Relaxed structures from a DFT study of these cases:
- an O vacancy with 2 N in place of 2 O beside it near the interface of amorphous HfO2 on amorphous In2O3
- an O vacancy near the interface of amorphous HfO2 on amorphous In2O3

They can include metastable forms and reference structures, such as a clean host or a free molecule. Learned potentials proposed many of the starting structures, and made any amorphous part.

A periodic cell (Hf40In52N2O155, charge +4, net moment 2 μB), relaxed in r2SCAN:
249
Lattice="11 0 0 0 11 0 0 0 26.2338" pbc="T T T"
O 10.926 9.511 0.003
Hf 5.457 5.631 0.191
Hf 7.713 8.207 0.196
O 5.921 9.56 0.191
O 9.534 7.201 0.266
O 3.741 6.616 0.381
O 1.079 0.871 0.55
O 10.907 4.575 0.468
In 9.827 0.236 0.642
O 7.742 0.919 0.75
In 1.709 5.696 0.804
O 2.682 3.719 0.972
O 2.817 9.761 1.156
In 5.727 0.418 1.349
In 0.74 2.89 1.371
In 4.335 8.373 1.424
O 3.785 1.341 1.541
O 6.361 7.302 1.544
O 8.677 9.387 1.639
O 9.899 1.983 1.904
In 10.729 8.39 1.914
In 7.937 2.903 2.02
O 5.462 4.753 1.983
O 1.535 7.363 2.147
In 2.144 0.212 2.502
O 6.088 2.107 2.61
In 4.195 3.149 2.652
O 0.992 4.834 2.879
O 8.146 4.744 3.117
O 0.197 10.241 3.062
O 5.584 10.225 3.162
O 1.341 2.008 3.276
In 7.468 9.3 3.297
In 6.274 6.072 3.4
O 4.285 7.503 3.41
In 10.102 5.384 3.567
O 10.007 7.487 3.709
In 2.359 6.502 3.83
In 10.264 1.497 3.955
O 8.225 2.048 4.075
O 3.492 4.563 4.142
O 7.117 7.658 4.4
O 2.664 10.6 4.517
In 6.301 1.014 4.571
O 4.321 2.043 4.625
In 1.59 3.637 4.626
O 10.418 3.51 4.82
In 4.224 9.081 4.861
O 7.861 10.501 4.93
In 0.765 9.623 5.033
In 8.104 3.771 5.291
O 2.232 8.1 5.289
O 6.301 5.113 5.368
O 1.301 5.619 5.556
In 8.875 7.585 5.562
O 10.698 0.507 5.71
O 9.182 5.561 5.668
In 4.744 3.744 5.821
In 3.202 0.907 6.143
O 5.081 10.707 6.134
O 6.664 2.476 6.223
O 1.833 2.595 6.425
O 10.316 8.902 6.447
O 4.58 7.939 6.661
In 8.97 10.587 6.652
In 10.763 4.87 6.854
In 2.611 6.75 6.973
O 7.547 7.91 7.144
O 4.117 5.214 7.238
In 5.961 6.356 7.186
O 4.202 2.357 7.488
In 0.33 1.633 7.556
O 1.872 10.925 7.62
O 9.812 3.16 7.676
In 6.036 1.468 7.944
In 5.684 9.398 7.858
O 1.48 5.013 8.148
O 7.401 10.812 8.093
O 10.117 0.12 8.395
In 2.935 3.643 8.545
O 9.811 5.993 8.506
O 1.553 7.701 8.471
In 0.412 9.396 8.533
O 7.19 5.173 8.638
O 4.708 10.972 9.029
In 8.182 7.256 9.06
O 5.941 7.711 9.097
O 1.494 2.162 9.399
In 9.003 4.02 9.429
In 2.69 0.365 9.609
In 0.609 6.177 9.606
O 9.629 8.785 9.627
O 6.494 2.299 9.783
In 8.655 10.871 9.947
O 4.029 4.284 10.146
In 6.053 4.359 10.21
O 1.392 9.958 10.425
O 10.663 4.557 10.627
O 9.368 1.872 10.652
O 6.631 9.996 10.881
In 5.51 0.822 10.963
In 5.664 7.939 11.146
In 0.347 2.642 11.163
O 7.928 7.36 11.194
O 7.902 4.256 11.325
O 3.591 7.373 11.268
O 3.529 1.123 11.409
O 0.619 7.056 11.478
O 5.776 5.844 11.747
In 9.788 8.212 11.731
In 2.056 8.599 11.84
O 9.129 10.261 11.931
O 1.923 4.154 11.973
In 3.699 5.367 11.966
In 8.309 2.529 12.457
O 6.746 1.135 12.624
In 7.691 5.887 12.713
In 0.204 5.272 12.792
O 0.876 1.399 12.921
In 2.889 2.413 12.977
In 7.207 10.138 12.977
O 10.191 3.454 13.078
O 4.543 3.636 13.151
O 5.855 8.554 13.22
O 9.581 6.678 13.323
O 0.266 9.015 13.3
In 10.393 10.903 13.422
O 3.137 9.075 13.579
O 7.205 3.452 14.211
O 3.987 6.073 14.157
O 9.127 1.35 14.254
O 8.726 9.134 14.319
O 1.534 3.805 14.512
O 3.426 1.074 14.561
O 6.775 5.98 14.615
O 0.838 6.34 14.591
Hf 4.513 8.091 14.685
Hf 0.098 2.51 14.769
Hf 5.383 4.312 14.799
In 2.125 10.398 14.822
Hf 10.567 7.878 14.969
O 0.34 0.409 15.396
Hf 2.431 5.483 15.514
N 6.737 0.238 15.57
Hf 7.773 2.176 15.617
O 1.295 8.699 15.74
O 9.634 3.429 15.812
O 6.291 8.383 15.918
Hf 4.715 0.774 16.013
O 3.607 3.854 15.962
Hf 7.927 9.664 16.035
O 3.919 9.773 16.083
O 5.788 2.655 16.221
O 9.224 6.428 16.323
O 3.473 7.149 16.347
Hf 7.157 6.673 16.445
O 9.94 9.142 16.607
O 5.669 5.356 16.743
O 0.894 2.351 16.794
N 8.583 0.511 17.321
Hf 9.374 4.628 17.36
O 1.783 5.069 17.38
Hf 2.449 8.502 17.388
O 7.925 3.167 17.517
O 3.619 1.137 17.624
Hf 2.583 3.129 17.619
Hf 0.163 0.66 17.682
O 7.879 8.666 17.904
O 1.624 10.334 17.928
Hf 6.191 3.985 18.053
O 0.798 7.46 18.081
O 7.803 0.42 18.323
O 7.642 5.607 18.271
Hf 10.023 8.453 18.545
O 4.409 3.333 18.594
O 10.648 4.543 18.814
O 10.013 1.846 18.962
O 1.448 1.524 19.136
Hf 6.564 9.658 19.157
O 3.327 8.998 19.283
O 10.102 10.265 19.296
Hf 2.966 0.106 19.425
Hf 1.284 5.84 19.356
O 5.881 7.877 19.463
O 2.145 3.854 19.606
O 3.245 6.201 19.606
O 5.1 10.893 19.717
O 9.141 7.191 19.823
O 6.128 4.484 20.106
Hf 0.271 2.996 20.157
Hf 7.229 6.392 20.241
Hf 8.945 0.788 20.358
Hf 4.092 3.644 20.542
O 7.202 1.831 20.608
O 0.584 7.541 20.598
Hf 4.096 7.568 20.626
O 3.641 1.655 20.842
O 7.423 10.166 20.815
O 0.366 4.972 21.171
O 1.881 10.613 21.224
O 9.596 2.544 21.337
O 8.486 5.16 21.297
Hf 5.625 0.831 21.553
O 5.602 6.632 21.584
Hf 9.975 6.602 21.813
Hf 7.494 3.511 21.851
O 1.1 2.473 22.007
O 3.247 4.74 21.963
O 7.928 7.636 21.952
Hf 1.146 8.915 21.971
O 5.393 2.839 22.144
O 9.43 0.134 22.2
O 2.942 7.923 22.241
O 10.155 8.591 22.623
O 4.262 10.838 22.646
Hf 2.498 1.06 22.82
Hf 8.15 9.579 22.84
Hf 1.358 4.481 23.029
O 6.54 4.751 23.21
O 0.666 6.505 23.199
O 6.809 0.292 23.298
Hf 10.271 1.781 23.288
Hf 6.71 6.77 23.427
O 8.263 2.735 23.488
Hf 4.499 4.398 23.605
O 6.252 8.799 23.596
O 0.844 0.563 23.819
O 3.037 2.815 23.776
O 9.175 6.319 23.846
O 10.787 3.667 24.002
O 1.302 8.968 23.996
O 4.769 6.378 24.169
Hf 2.77 7.258 24.321
O 2.601 5.193 24.457
Hf 5.101 10.282 24.49
Hf 10.518 7.878 24.734
O 8.62 9.022 24.747
O 3.206 0.458 24.809
O 9.369 1.034 24.972
O 3.631 8.952 25.039
Hf 7.484 1.815 25.123
In 9.414 4.801 25.313
O 5.556 1.131 25.47
O 5.015 3.884 25.5
O 7.034 6.516 25.457
Hf 1.837 10.205 25.622
O 1.22 7.191 25.67
In 3.572 2.291 25.844
O 7.924 3.562 26.152

A periodic cell (Hf40In52N2O155, charge +1, net moment 1 μB), relaxed in r2SCAN:
249
Lattice="11 0 0 0 11 0 0 0 26.2338" pbc="T T T"
O 10.873 9.484 0.003
Hf 7.699 8.145 0.229
O 5.828 9.466 0.224
Hf 5.532 5.489 0.325
O 9.513 7.17 0.286
O 10.974 4.548 0.374
O 1.06 0.821 0.544
In 9.822 0.227 0.619
In 1.775 5.684 0.605
O 3.853 6.459 0.555
O 7.717 0.852 0.719
O 2.699 3.663 0.988
O 2.798 9.662 1.122
In 5.718 0.328 1.374
In 0.738 2.895 1.405
In 4.343 8.293 1.456
O 3.768 1.259 1.583
O 6.451 7.212 1.65
O 8.643 9.342 1.679
O 9.877 1.968 1.895
In 10.692 8.323 1.916
In 7.906 2.874 2.037
O 5.579 4.601 2.093
O 1.478 7.24 2.089
In 2.111 0.137 2.46
O 6.093 1.995 2.631
In 4.19 3.059 2.682
O 0.978 4.73 2.868
O 8.248 4.761 2.939
O 0.188 10.174 3.056
O 5.595 10.142 3.2
O 1.333 1.934 3.276
O 4.243 7.49 3.43
In 7.465 9.178 3.352
In 6.49 5.931 3.452
In 10.125 5.332 3.592
In 2.352 6.439 3.784
O 10.029 7.458 3.769
In 10.253 1.442 3.934
O 8.221 2.048 4.106
O 3.493 4.498 4.146
O 7.152 7.564 4.51
O 2.647 10.555 4.51
In 6.311 0.944 4.584
O 4.332 1.989 4.647
In 1.585 3.581 4.625
O 10.437 3.427 4.819
In 4.209 9.039 4.885
O 7.882 10.462 4.923
In 0.755 9.569 5.028
O 2.22 8.043 5.286
O 6.395 4.983 5.413
O 1.289 5.576 5.527
In 8.243 3.575 5.562
O 9.187 5.47 5.624
O 10.672 0.456 5.698
In 8.942 7.5 5.678
In 4.769 3.695 5.822
In 3.19 0.855 6.147
O 5.064 10.659 6.162
O 6.659 2.354 6.264
O 1.813 2.534 6.415
O 10.337 8.89 6.481
O 4.589 7.903 6.693
In 8.949 10.537 6.678
In 10.768 4.868 6.887
In 2.611 6.719 6.975
O 4.145 5.186 7.209
In 5.992 6.32 7.162
O 7.549 7.884 7.192
In 0.308 1.567 7.519
O 4.18 2.328 7.494
O 9.629 3.097 7.462
O 1.857 10.883 7.624
In 5.694 9.318 7.941
In 5.981 1.372 7.958
O 1.519 5.003 8.108
O 7.377 10.749 8.09
O 9.957 6.345 8.207
O 10.088 0.095 8.418
O 1.627 7.697 8.52
In 2.944 3.62 8.568
O 7.269 5.113 8.591
In 0.399 9.347 8.563
O 4.68 10.934 9.037
In 8.222 7.156 9.091
O 5.97 7.616 9.168
O 1.474 2.147 9.338
In 8.761 3.563 9.361
In 2.666 0.354 9.625
In 0.558 6.138 9.558
O 6.571 2.346 9.708
O 9.61 8.808 9.711
In 8.585 10.748 10.04
O 4.059 4.354 10.113
O 10.511 4.394 10.135
In 6.059 4.461 10.209
O 1.389 9.94 10.45
O 9.313 1.768 10.621
O 6.654 10.005 10.79
In 5.549 0.79 10.969
In 0.322 2.743 11.085
O 7.98 7.242 11.216
O 3.573 1.241 11.323
O 7.88 4.242 11.27
O 3.664 7.436 11.293
In 5.793 8.007 11.251
O 0.577 6.978 11.439
O 1.895 4.278 11.778
O 5.813 5.882 11.813
In 9.754 8.201 11.787
In 2.042 8.546 11.867
In 3.723 5.435 11.957
O 8.96 10.194 12.165
In 8.282 2.56 12.408
O 6.711 1.189 12.617
O 0.895 1.51 12.758
In 7.74 5.771 12.812
In 2.89 2.487 12.937
O 10.216 3.582 12.884
In 0.321 5.322 12.872
O 4.519 3.737 13.144
O 0.26 8.998 13.197
O 5.93 8.735 13.297
In 10.493 10.949 13.325
O 9.594 6.701 13.391
In 7.226 10.354 13.52
O 3.15 9.022 13.594
O 9.197 1.514 14.039
O 7.279 3.706 14.098
O 4.057 6.123 14.2
O 1.543 3.896 14.349
O 3.53 1.132 14.463
O 0.955 6.443 14.539
Hf 0.061 2.601 14.707
O 6.798 6.244 14.655
Hf 5.431 4.474 14.779
Hf 4.62 8.145 14.78
In 2.227 10.412 14.78
O 8.981 9.273 14.901
Hf 10.526 7.845 14.978
O 0.501 0.486 15.149
N 6.825 0.34 15.498
Hf 2.478 5.524 15.518
Hf 7.854 2.281 15.568
O 9.735 3.828 15.607
O 1.098 8.819 15.772
Hf 4.801 0.852 15.935
O 3.632 3.909 15.922
O 3.93 9.882 16.006
O 5.868 2.792 16.163
O 6.116 8.504 16.171
O 3.372 7.25 16.317
O 9.363 6.657 16.359
N 9.366 1.145 16.476
Hf 7.215 6.953 16.526
O 1.009 2.449 16.59
Hf 8.363 10.257 16.596
O 5.725 5.493 16.721
Hf 9.423 4.772 17.286
O 8.024 3.289 17.435
O 1.788 5.103 17.376
Hf 2.328 8.557 17.373
O 10.232 9.854 17.425
Hf 0.22 0.739 17.454
O 3.781 1.252 17.596
Hf 2.613 3.154 17.623
O 1.805 10.479 17.771
O 8.053 8.577 17.931
Hf 6.242 4.081 17.972
O 0.778 7.468 18.132
O 7.68 5.68 18.25
O 7.801 0.075 18.514
O 4.428 3.515 18.559
O 10.652 4.438 18.764
Hf 10.111 8.468 18.903
O 10.111 1.534 19.016
O 1.547 1.657 18.969
O 3.273 9.024 19.203
Hf 6.557 9.66 19.161
Hf 2.996 0.172 19.328
Hf 1.261 5.798 19.369
O 5.883 7.788 19.366
O 2.145 3.878 19.629
O 3.202 6.204 19.626
O 5.049 10.841 19.747
O 9.097 7.087 19.94
Hf 0.251 2.915 20.112
O 6.167 4.476 20.095
O 10.275 9.906 20.231
Hf 8.862 0.651 20.323
Hf 7.172 6.379 20.253
Hf 4.103 3.701 20.524
Hf 4.043 7.638 20.541
O 0.489 7.509 20.59
O 7.161 1.8 20.668
O 3.685 1.708 20.779
O 7.226 10.108 20.957
O 1.901 10.729 21.133
O 0.311 4.927 21.161
O 9.565 2.469 21.284
O 8.448 5.107 21.354
Hf 5.583 0.815 21.537
O 5.497 6.652 21.542
Hf 0.855 9.121 21.781
Hf 7.429 3.491 21.865
Hf 9.911 6.516 21.859
O 1.089 2.465 21.961
O 3.196 4.721 21.989
O 7.825 7.565 22.015
O 2.762 8.047 22.042
O 5.343 2.853 22.174
O 9.232 0.145 22.307
O 10.018 8.53 22.662
O 4.217 10.863 22.666
Hf 2.453 1.047 22.786
Hf 8.059 9.542 22.869
Hf 1.317 4.422 23.015
Hf 10.2 1.746 23.234
O 6.45 4.767 23.228
O 0.656 6.447 23.188
O 6.733 0.314 23.428
Hf 6.504 6.79 23.411
O 8.216 2.755 23.514
Hf 4.424 4.382 23.637
O 6.153 8.821 23.602
O 0.774 0.525 23.702
O 2.963 2.798 23.804
O 1.171 9.001 23.835
O 9.214 6.266 23.917
O 10.741 3.617 23.964
O 4.571 6.416 24.008
Hf 2.619 7.279 24.022
O 2.491 5.203 24.505
Hf 5.012 10.276 24.502
Hf 10.462 7.858 24.711
O 3.108 0.407 24.823
O 8.554 8.996 24.791
O 3.527 8.889 24.911
O 9.349 1.06 24.979
Hf 7.426 1.739 25.095
In 9.39 4.689 25.295
O 6.892 6.54 25.444
O 5.471 1.098 25.547
O 4.955 3.864 25.526
O 1.271 7.341 25.612
Hf 1.797 10.052 25.585
In 3.514 2.212 25.869
O 7.839 3.541 26.16

A periodic cell (Hf40In52N2O155, charge +2, net moment 2 μB), relaxed in r2SCAN:
249
Lattice="11 0 0 0 11 0 0 0 26.2338" pbc="T T T"
Hf 7.7 8.137 0.218
O 5.819 9.471 0.225
Hf 5.534 5.482 0.293
O 9.51 7.176 0.289
O 10.945 4.542 0.363
O 1.04 0.818 0.543
O 3.845 6.443 0.521
In 9.804 0.225 0.621
In 1.763 5.662 0.581
O 7.695 0.87 0.72
O 2.675 3.658 0.977
O 2.776 9.662 1.123
In 5.693 0.338 1.371
In 0.712 2.888 1.395
In 4.317 8.284 1.395
O 3.745 1.264 1.574
O 6.438 7.197 1.602
O 8.643 9.374 1.645
O 9.859 1.97 1.9
In 10.707 8.331 1.891
In 7.883 2.866 2.023
O 5.562 4.609 2.07
O 1.48 7.221 2.066
In 2.093 0.142 2.46
O 6.067 2.006 2.627
In 4.178 3.067 2.667
O 0.932 4.714 2.858
O 8.16 4.697 3.139
O 0.189 10.159 3.059
O 5.588 10.171 3.21
O 1.301 1.935 3.281
In 7.483 9.252 3.324
In 6.314 6.028 3.441
O 4.281 7.461 3.394
In 10.103 5.362 3.578
O 9.972 7.463 3.705
In 2.355 6.436 3.752
In 10.235 1.462 3.958
O 8.201 2.006 4.078
O 3.472 4.518 4.119
O 7.096 7.636 4.459
O 2.654 10.571 4.509
In 6.298 0.961 4.598
O 4.318 2.019 4.642
In 1.566 3.585 4.607
In 4.226 9.054 4.84
O 10.389 3.462 4.855
In 0.763 9.591 5.039
O 7.877 10.461 4.956
O 2.232 8.051 5.226
In 8.118 3.726 5.309
O 6.309 5.079 5.391
O 1.274 5.594 5.496
In 8.879 7.567 5.593
O 10.685 0.473 5.715
O 9.176 5.543 5.665
In 4.738 3.725 5.821
In 3.196 0.881 6.145
O 5.071 10.687 6.137
O 6.662 2.448 6.232
O 1.821 2.558 6.401
O 10.321 8.88 6.465
O 4.575 7.941 6.671
In 8.966 10.56 6.698
In 10.769 4.849 6.828
In 2.6 6.735 6.92
O 4.113 5.22 7.202
In 5.959 6.365 7.186
O 7.548 7.919 7.169
O 4.193 2.357 7.493
In 0.325 1.612 7.553
O 9.795 3.151 7.649
O 1.877 10.909 7.628
In 5.678 9.406 7.881
In 6.037 1.479 7.976
O 1.498 5.011 8.091
O 7.393 10.815 8.116
O 10.111 0.116 8.43
O 1.543 7.706 8.414
O 9.809 6.029 8.468
In 2.957 3.658 8.572
O 7.183 5.212 8.614
In 0.422 9.411 8.575
O 4.723 10.988 9.043
In 8.172 7.271 9.094
O 5.97 7.77 9.167
O 1.518 2.164 9.361
In 9.005 4.055 9.377
In 2.714 0.368 9.621
In 0.623 6.18 9.551
O 9.613 8.831 9.681
O 6.488 2.364 9.785
O 4.07 4.416 10.1
In 8.618 10.847 10.051
In 6.083 4.432 10.235
O 1.442 9.942 10.438
O 10.712 4.521 10.512
O 9.382 1.828 10.643
In 5.534 0.887 11.004
O 6.679 10.115 10.969
In 0.37 2.634 11.122
O 7.948 7.33 11.227
In 5.77 8.049 11.249
O 7.958 4.334 11.257
O 3.673 7.445 11.272
O 3.548 1.215 11.375
O 0.617 7.054 11.414
O 5.819 5.895 11.81
In 9.775 8.225 11.758
O 1.988 4.218 11.877
In 2.08 8.573 11.888
In 3.742 5.438 11.97
O 9.023 10.215 12.142
In 8.36 2.619 12.381
O 6.723 1.344 12.654
In 0.287 5.3 12.704
O 0.905 1.447 12.828
In 7.699 5.853 12.831
In 2.92 2.483 12.983
O 10.256 3.539 12.982
O 4.579 3.709 13.159
O 0.301 8.976 13.223
O 9.59 6.697 13.337
O 5.941 8.743 13.303
In 7.19 10.415 13.334
In 10.462 10.883 13.455
O 3.196 8.951 13.643
O 9.188 1.477 14.062
O 7.317 3.801 14.137
O 4.043 6.111 14.186
O 1.611 3.821 14.413
O 0.942 6.359 14.448
O 3.527 1.075 14.483
Hf 0.135 2.556 14.689
O 6.685 6.355 14.671
Hf 5.422 4.484 14.786
Hf 4.701 8.12 14.799
In 2.247 10.34 14.813
Hf 10.561 7.777 14.936
O 9.068 9.258 14.879
O 0.538 0.446 15.223
N 6.832 0.311 15.434
Hf 7.816 2.269 15.503
Hf 2.466 5.511 15.491
O 9.701 3.613 15.67
O 1.12 8.735 15.795
Hf 4.804 0.819 15.939
O 3.655 3.934 15.957
O 3.988 9.822 16.034
O 5.85 2.748 16.116
O 6.344 8.627 16.186
O 9.326 6.534 16.291
O 3.442 7.21 16.334
N 9.357 1.134 16.528
Hf 8.169 10.053 16.518
O 0.978 2.426 16.645
Hf 7.248 6.901 16.574
O 5.761 5.463 16.756
Hf 9.412 4.68 17.293
O 1.748 5.093 17.348
O 7.99 3.204 17.433
Hf 2.359 8.477 17.404
O 10.098 9.923 17.389
Hf 0.259 0.697 17.493
O 3.74 1.208 17.578
Hf 2.608 3.154 17.615
O 1.77 10.383 17.825
Hf 6.243 4.028 17.993
O 8.089 8.464 17.956
O 0.747 7.451 18.122
O 7.722 5.604 18.269
O 7.748 -0.001 18.443
O 4.434 3.438 18.565
O 10.636 4.404 18.774
Hf 10.095 8.479 18.877
O 10.1 1.517 19.011
O 1.549 1.613 18.997
O 3.322 9.001 19.204
Hf 6.526 9.631 19.179
Hf 3.002 0.142 19.341
O 5.886 7.739 19.331
Hf 1.233 5.779 19.363
O 2.142 3.862 19.609
O 3.171 6.21 19.573
O 5.05 10.835 19.762
O 9.122 7.081 19.94
Hf 0.249 2.885 20.116
O 6.16 4.454 20.091
Hf 7.19 6.361 20.248
O 10.269 9.903 20.209
Hf 8.848 0.629 20.305
Hf 4.101 3.658 20.524
Hf 4.04 7.594 20.539
O 7.153 1.783 20.643
O 0.505 7.491 20.588
O 3.673 1.68 20.798
O 7.228 10.093 20.951
O 1.906 10.698 21.134
O 0.312 4.905 21.156
O 9.552 2.45 21.277
O 8.454 5.091 21.345
O 5.51 6.631 21.526
Hf 5.589 0.799 21.555
Hf 0.866 9.093 21.78
Hf 7.438 3.472 21.854
Hf 9.921 6.503 21.854
O 1.083 2.44 21.957
O 3.202 4.713 21.968
O 7.83 7.554 22.001
O 2.773 8.021 22.043
O 5.348 2.832 22.172
O 9.226 0.134 22.287
O 10.023 8.52 22.654
O 4.214 10.841 22.667
Hf 2.45 1.028 22.784
Hf 8.065 9.527 22.864
Hf 1.322 4.405 23.006
Hf 10.194 1.726 23.232
O 6.453 4.755 23.211
O 0.661 6.433 23.18
O 6.731 0.31 23.42
Hf 6.511 6.778 23.4
O 8.218 2.759 23.518
Hf 4.428 4.371 23.622
O 6.156 8.812 23.596
O 0.767 0.509 23.706
O 2.958 2.789 23.786
O 1.181 8.985 23.832
O 9.215 6.257 23.907
O 10.745 3.599 23.952
O 4.579 6.402 24
Hf 2.623 7.266 24.026
O 2.495 5.189 24.493
Hf 5.008 10.262 24.501
Hf 10.461 7.846 24.706
O 3.103 0.401 24.816
O 8.555 8.985 24.779
O 3.527 8.877 24.928
O 9.33 1.046 24.974
Hf 7.41 1.737 25.091
In 9.38 4.663 25.262
O 6.905 6.529 25.422
O 5.46 1.09 25.535
O 4.953 3.845 25.509
O 1.261 7.323 25.606
Hf 1.785 10.056 25.576
In 3.5 2.212 25.857
O 7.822 3.553 26.166
O 10.867 9.483 26.221

A periodic cell (Hf40In52N2O155, charge +4), relaxed in r2SCAN:
249
Lattice="11 0 0 0 11 0 0 0 26.2338" pbc="T T T"
O 9.522 7.205 0.233
Hf 7.703 8.21 0.196
O 5.833 9.502 0.237
Hf 5.708 5.462 0.344
O 0.021 4.623 0.388
In 1.865 5.727 0.473
O 3.989 6.426 0.481
In 9.82 0.297 0.623
O 1.055 0.852 0.566
O 7.708 0.967 0.734
O 2.715 3.716 0.988
O 2.81 9.685 1.119
In 5.711 0.362 1.401
In 0.755 2.957 1.432
In 4.332 8.276 1.368
O 3.762 1.299 1.595
O 6.564 7.173 1.611
O 8.669 9.415 1.627
O 9.894 2.034 1.921
In 10.741 8.328 1.863
O 1.531 7.206 2.024
In 7.899 2.887 2.065
O 5.618 4.589 2.121
In 2.122 0.159 2.471
O 6.095 2.002 2.683
In 4.21 3.067 2.711
O 0.96 4.706 2.935
O 0.23 10.142 3.041
O 8.193 4.691 3.197
O 5.621 10.153 3.213
O 1.333 1.943 3.307
In 7.512 9.217 3.301
O 4.324 7.423 3.357
In 6.324 6.027 3.479
In 10.132 5.358 3.62
In 2.376 6.39 3.723
O 9.998 7.467 3.692
In 10.273 1.466 3.968
O 8.239 1.986 4.111
O 3.511 4.493 4.164
O 7.103 7.636 4.483
O 2.692 10.534 4.503
In 6.34 0.924 4.62
O 4.352 1.977 4.68
In 1.608 3.562 4.662
In 4.262 9.005 4.815
O 10.425 3.437 4.937
O 7.916 10.418 4.945
In 0.8 9.541 5.001
O 2.27 8.003 5.194
In 8.139 3.706 5.334
O 6.334 5.038 5.423
O 1.309 5.566 5.539
In 8.897 7.557 5.585
O 10.742 0.446 5.707
O 9.202 5.535 5.702
In 4.784 3.658 5.866
In 3.239 0.817 6.146
O 5.114 10.62 6.144
O 6.705 2.399 6.287
O 1.888 2.525 6.459
O 10.364 8.844 6.455
O 4.601 7.86 6.644
In 9.019 10.545 6.661
In 10.789 4.792 6.843
In 2.641 6.676 6.9
In 5.975 6.289 7.205
O 7.566 7.858 7.18
O 4.133 5.136 7.251
O 4.242 2.251 7.543
In 0.367 1.558 7.556
O 1.922 10.841 7.616
O 9.843 3.089 7.72
In 5.729 9.318 7.837
In 6.08 1.385 8.015
O 1.497 4.91 8.129
O 7.449 10.736 8.108
O 10.169 0.044 8.411
O 1.582 7.611 8.412
In 2.954 3.552 8.549
O 9.836 5.95 8.529
In 0.469 9.322 8.512
O 7.203 5.107 8.645
In 8.2 7.209 9.082
O 5.969 7.653 9.129
O 4.776 10.855 9.076
O 1.529 2.052 9.41
In 9.04 4.038 9.399
In 2.754 0.266 9.593
In 0.673 6.096 9.575
O 9.672 8.731 9.65
O 6.511 2.18 9.896
In 8.704 10.737 9.975
O 4.065 4.207 10.138
In 6.084 4.264 10.214
O 1.465 9.845 10.403
O 10.722 4.45 10.609
O 9.385 1.667 10.712
O 6.76 9.936 10.904
In 5.561 0.678 11.048
In 0.338 2.499 11.137
O 7.981 7.275 11.222
In 5.71 7.828 11.179
O 7.959 4.16 11.278
O 3.638 7.276 11.269
O 3.58 1.009 11.411
O 0.683 6.957 11.44
In 9.887 8.115 11.712
O 5.827 5.735 11.775
O 1.973 4.035 11.916
In 2.109 8.512 11.859
In 3.732 5.284 11.953
O 9.187 10.118 12.07
In 8.3 2.404 12.39
In 0.27 5.153 12.732
In 7.763 5.754 12.723
O 6.765 0.978 12.828
O 0.845 1.352 12.928
In 2.916 2.333 12.908
O 10.152 3.364 13.042
In 7.323 9.962 13.006
O 4.531 3.604 13.196
O 5.916 8.509 13.229
O 9.646 6.617 13.299
O 0.358 8.951 13.295
O 3.209 8.991 13.574
In 10.407 10.79 13.606
O 7.254 3.55 14.064
O 4.098 6.078 14.204
O 1.033 6.416 14.34
O 9.093 1.233 14.427
O 3.342 1.026 14.499
O 1.484 3.894 14.456
O 6.875 6.023 14.605
Hf 0.147 2.516 14.729
Hf 5.394 4.434 14.78
Hf 4.59 8.114 14.798
O 9.036 9.218 14.829
In 2.131 10.251 14.793
Hf 10.629 7.691 14.943
O 0.504 0.47 15.408
Hf 7.84 2.388 15.506
Hf 2.457 5.533 15.471
O 9.597 3.477 15.693
N 6.701 0.27 15.939
O 1.118 8.718 15.909
Hf 4.559 0.946 16.021
O 3.609 3.927 15.968
O 6.303 8.426 15.96
O 5.818 2.726 16.115
O 9.407 6.342 16.149
O 3.833 9.823 16.061
O 3.388 7.24 16.302
Hf 7.298 6.791 16.428
Hf 8.304 9.902 16.625
O 0.863 2.541 16.743
O 5.748 5.439 16.736
N 6.175 10.714 16.938
Hf 9.419 4.65 17.309
O 1.682 5.199 17.298
O 10.096 10.181 17.39
O 3.401 1.284 17.515
O 7.955 3.146 17.468
Hf 0.396 0.748 17.626
O 8.364 8.255 17.648
Hf 2.454 8.479 17.551
Hf 2.535 3.314 17.666
Hf 6.229 4.039 18.028
O 0.628 7.534 18.068
O 7.762 5.6 18.218
O 1.668 10.303 18.227
O 4.421 3.386 18.585
O 7.968 10.846 18.638
O 10.639 4.537 18.8
Hf 10.135 8.609 18.914
O 10.1 1.644 18.952
O 1.567 1.805 19.098
O 3.865 9.379 19.138
Hf 6.243 9.947 19.12
O 2.967 6.898 19.162
Hf 1.165 5.951 19.35
O 6.048 7.967 19.287
Hf 3.036 0.359 19.489
O 2.213 4.144 19.603
O 5.108 0.463 19.699
O 9.104 7.263 19.934
O 6.127 4.578 20.05
Hf 0.23 3.044 20.17
Hf 7.197 6.509 20.196
Hf 8.867 0.728 20.325
O 10.326 10.062 20.261
Hf 4.086 7.814 20.476
Hf 4.128 3.734 20.564
O 0.475 7.647 20.558
O 7.216 1.947 20.677
O 3.563 1.853 20.967
O 6.991 10.272 21.012
O 0.304 5.045 21.154
O 1.942 10.815 21.164
O 9.592 2.569 21.288
O 8.468 5.221 21.285
O 5.477 6.751 21.401
Hf 5.659 0.955 21.65
Hf 0.819 9.255 21.772
Hf 7.463 3.626 21.875
O 3.215 4.867 21.926
Hf 9.898 6.631 21.865
O 2.776 8.177 21.925
O 1.093 2.603 21.977
O 7.794 7.664 21.987
O 5.38 2.979 22.189
O 9.182 0.257 22.308
O 9.994 8.641 22.642
O 4.237 10.964 22.675
Hf 2.46 1.161 22.825
Hf 8.021 9.647 22.851
Hf 1.315 4.525 23.006
O 0.693 6.582 23.131
O 6.438 4.918 23.172
Hf 10.183 1.86 23.264
Hf 6.44 6.925 23.364
O 6.745 0.449 23.498
O 8.199 2.89 23.537
Hf 4.42 4.509 23.628
O 6.13 8.949 23.58
O 0.737 0.637 23.675
O 2.972 2.923 23.8
O 4.515 6.561 23.845
O 1.184 9.123 23.799
O 9.27 6.356 23.888
Hf 2.605 7.407 23.942
O 10.739 3.747 23.962
O 2.499 5.32 24.487
Hf 4.998 10.37 24.522
Hf 10.467 7.968 24.681
O 3.088 0.501 24.828
O 8.546 9.084 24.761
O 3.529 8.975 24.896
O 9.332 1.208 25.014
Hf 7.403 1.872 25.126
In 9.418 4.837 25.347
O 6.881 6.643 25.359
O 5.007 3.925 25.472
O 5.46 1.172 25.59
O 1.298 7.456 25.574
Hf 1.797 10.116 25.608
In 3.541 2.295 25.878
O 7.788 3.738 26.221
O 10.864 9.545 26.211
